Computed values

Q: What does PBEsol give for Ta4VFe (C2/m, No. 12)?
A: The lowest ω_opt(Γ) (< 0 if imaginary) is 109.0 cm^-1.